1. bare Si(100), with buckled dimers (p(2×2)), reaction SiH2(NHtBu)2 → SiH2(NHtBu)* + NHtBu* (dissociative adsorption), 1.18 nm² cell: r²SCAN+rVV10 (remark: crowded by its periodic images) change in the supercell dipole moment along the outward surface normal from the pre-reaction surface to the TS 0.43 e Å, transition-state Hirshfeld charge of the reacting nitrogen atom -0.15 e
2. α-cristobalite SiO2(101) with 4.9 single silanols per nm², reaction O-Ta(NMe2)4* + N2H4 → O-Ta(NMe2)3(NHNH2)* + HNMe2 (co-reactant's ligand exchange; following O-H* + Ta(NMe2)5 → O-Ta(NMe2)4* + HNMe2; the grafted Ta is bonded to one O of the surface), 1.63 nm² cell: r²SCAN+rVV10 μ<sub>after</sub> − μ<sub>before</sub> for the surface in this step (per cell, outward component, without any gaseous product) 0.31 e Å
3. Si(001)-(2×1):H, reaction Ga(CH3)3(g) + H* → Ga(CH3)2* + CH4(g) (exchange with a surface group; the two bonds swap partners) at a surface Ge atom next to Si, calculated in a cell of 2.36 square nanometers: r²SCAN+rVV10 change in the supercell dipole moment along the outward surface normal from the pre-reaction surface to the TS 0.27 e Å, transition-state Hirshfeld charge of the reacting germanium atom 0.00 e, transition-state Hirshfeld charge of the reacting hydrogen atom 0.00 e, transition-state Hirshfeld charge of the reacting gallium atom 0.37 e, transition-state Hirshfeld charge of the reacting carbon atom -0.18 e, μ<sub>after</sub> − μ<sub>before</sub> for the surface in this step (per cell, outward component, without any gaseous product) 0.23 e Å
4. bare bixbyite In2O3(111), etch step *In + *OH + HCl(g) → *In-Cl + H2O(g) (HCl turning OH into H2O; once the site has reacted with 1 HCl), 1.78 nm² cell: r²SCAN+rVV10 Δμ<sub>⊥</sub> per cell (outward positive, post-step minus pre-step surface, any gas product gone) -0.25 e Å
5. germanium (100) surface in the 2×1 reconstruction with one bromine atom at each end of every dimer, etch step Br2(g) → Br (on a further Ge) + Br (on the site's neighbour Ge and the site's own Ge), with the surface's Ge-Ge (the named bond) parted (the first reaction of Br2 near the Ge-Ge back bond of (*Ge)2(*GeBr)GeBr), computational cell spanning 1.28 nm² in the surface plane: r²SCAN+rVV10 Δμ<sub>z</sub> per cell (TS − initial surface, z pointing out of the surface) -0.02 e Å, outward supercell dipole with surface-bound products minus that of the starting surface 0.05 e Å
6. (10-10) face of GaN with one F adsorbed on each topmost Ga site and one H on each topmost N site, etch step *Ga + *NH + HF(g) + HF(g) → *Ga-F + *NH-H + HF(g) (HF splitting its H-F bond over Ga and NH, with a second HF as the proton's relay), computational cell spanning 0.99 nm² in the surface plane: r²SCAN+rVV10 (remark: the saddle covers only a later part of the step) Δμ<sub>z</sub> per cell (TS − initial surface, z pointing out of the surface) -0.04 e Å
7. MoS<sub>2</sub> monolayer missing one top S in every 16, etch step SF4(g) → F (on 3 Mo) + SF3 (near the surface, with no covalent bond to it) (SF4 breaking its S-F bond), computational cell spanning 1.40 nm² in the surface plane: r²SCAN+rVV10 (remark: the path was followed in a higher electronic state) outward supercell dipole with surface-bound products minus that of the starting surface -0.39 e Å
8. bare In0.5Ga0.5As(110), etch step *GaBr2 + HBr(g) → *GaBr2-Br + H (on 1 As), where Br is shared with In (HBr splitting its H-Br bond; once the site has reacted with 2 HBr), 1.46 nm² cell: r²SCAN+rVV10 (remark: the alloy is an ordered stand-in) outward supercell dipole with surface-bound products minus that of the starting surface 0.02 e Å